Simulation summary

GGA-PBEsol predicts that YScAs (P4/nmm) (remark: without LO-TO splitting) has a highest zone-center phonon of 282 cm-1.
GGA-PBEsol predicts that V₂MoO₈ (Cmm2, no. 35) has a calculated smallest direct gap of 1.292 eV.
TPSSh gives Mg2TeSe (P-4m2) a calculated band gap of 2.74 eV.
HSE06 gives K₂GeBr₄ (C2/m, no. 12) ((001) in-plane biaxial strain of -0.5%) a calculated band gap of 3.15 eV.
PET-MAD-S 1.6 (machine-learned potential) predicts that molybdenum trisulfide (Imma, no. 74) has a volume of 19.0 Å³/atom.
r²SCAN predicts that ordered Ge₀.₂₅Si₀.₇₅ (I4̄2d, no. 122) (uniaxial strain ∥ [100]: +3%) has a volume of 21.0 Å³/atom.
Stillinger-Weber (force field) predicts that ordered Hg₀.₆Cd₀.₄Se (R3m, no. 160) has a volume of 28.0 Å³/atom.
SOGGA11-X gives BaCaS2 (R-3m) a calculated band gap of 4.88 eV.
HSE06 gives BaSrSe2O8 (R-3) (remark: without LO-TO splitting) a highest zone-center phonon of 926 cm-1.
GGA-PBEsol predicts that Ti2TaVC4 (P2/m) has a formation energy of -0.79 eV/atom.
PET-OMAD-S (machine-learned potential) predicts that B2NP (P-4m2) (at 2 GPa) has a lowest optical phonon at the zone centre (negative if imaginary) of 397.4 cm⁻¹, a mean lattice thermal conductivity at 300 K of 109.9 W/(m K), a lattice thermal conductivity across the c axis at 300 K of 109.5 W/(m K), a lattice thermal conductivity along the c axis at 300 K of 110.7 W/(m K) and a mean lattice thermal conductivity at 300 K with a single isotope of each element of 115.9 W/(m K).
GGA-PBEsol predicts that zinc silicon nitride (P3m1, no. 156) (uniaxial strain ∥ [112̄0]: +0.75%) (remark: without LO-TO splitting) has a highest zone-center phonon of 1002 cm-1.